DFT results

| Compound | Theory | Remark | ΔE (surface-bond-breaking vs lowest-energy intact configuration) [eV] |
|---|---|---|---|
| W_5 cluster on α-cristobalite SiO₂(101) with 4.9 Si-CH₃ groups per nm² | r²SCAN+rVV10 | this method missed its lab check; reactions weren't searched for, so a lower one may exist | -1.45 |
| Mn_4/F-TiN(111) (full F layer on the next N sites) | r²SCAN+rVV10 | an idealized termination; this method missed its lab check; reactions weren't searched for, so a lower one may exist | -0.60 |
| Ta_n (n = 6) on bare rutile-phase TiO₂(110) | r²SCAN+rVV10 | depends on the slab's thickness; this method missed its lab check; reactions weren't searched for, so a lower one may exist | -0.51 |